First-principles data

amorphous Al31Ti24B23Si22 oxide by r2SCAN+rVV10 (remark: a learned potential made the glass) => harmonic phonon specific heat at 100 K 0.271 J g⁻¹ K⁻¹, harmonic phonon specific heat at 150 K 0.427 J g⁻¹ K⁻¹, harmonic phonon specific heat at 200 K 0.557 J g⁻¹ K⁻¹, harmonic phonon specific heat at 250 K 0.665 J g⁻¹ K⁻¹, harmonic phonon specific heat at 300 K 0.754 J g⁻¹ K⁻¹, harmonic phonon specific heat at 400 K 0.884 J g⁻¹ K⁻¹